Crystal & Symmetry & Method & Calculated direct gap E_g,dir [eV] \\
\hline
orthorhombic PbCd₃SSe₃ & #25 & LDA+U & 1.306 \\
CuAu-ordered Ga₀.₅Al₀.₅N & #115 & HSE06@PBE & 4.181 \\